First-principles data

Crystal & Case & Method & Remark & Binding energy (positive if bound) relative to 2 separate atoms of interstitial F 3.8 Å into the amorphous SiO2, Fermi level at mid-gap of amorphous InGaZnO4 [eV] & Dissociation energy into 2 separate interstitial F atoms 3.8 Å into amorphous SiO2 (positive if bound), Fermi level at the conduction band minimum of amorphous InGaZnO4 [eV] \\
\hline
V_O + 2 F near the a-SiO2/a-InGaZnO4 interface & a-SiO2 side of interface 1, d = 0.3 Å & HSE06 & one site in one model; a nearby site is lower; a lower state of another sort isn't counted; not checked against measurements & 3.85 & 3.85 \\